DFT results

Formula; Symmetry; System; Functional; Remark; Change in relaxed cleavage energy per boron atom (energy of segregation from the crystal to the cleaved surface, negative means embrittlement) [eV]; Relative shift of the relaxed separation work from the pure-crystal value [%]; Relaxed work of separation W_sep (both surfaces combined) [J m-2]
TiN; Fm-3m; cleavage fracture along a (100) sheet of B_i defects, B sheet, 2.79 per nm² or 1 per 4 primitive cells of the plane, charge-balanced cell, separation between atomic planes 2.12 Å apart, outermost atoms Ti and N on either side; r²SCAN; not checked against measurements; -3.52; -53.2; 1.382
Cu; Fm-3m; cleavage fracture along a (100) sheet of B_i defects, Γ_B = 3.92 nm⁻² (1 per 4 primitive 2D cells), cell charge q = 0, cleaved between atomic planes spaced by 1.79 Å; r²SCAN; not checked against measurements; -0.87; -15.6; 2.94